Mo3PtSSe4Te3 (space group Pm) was studied in MACE-MPA-0 (machine-learned potential) (remark: doubtful: it includes the strain energy of another functional's geometry), where its energy of mixing from Mo4SSe4Te3 and Pt4SSe4Te3 in the Pm structure equals 17.41 meV/atom.